Computed values

At the DFT-r2SCAN level, Cd4Se3S (Pmn21, No. 31) shows a shear modulus of elasticity of 15 GPa and a tensile modulus of 42 GPa.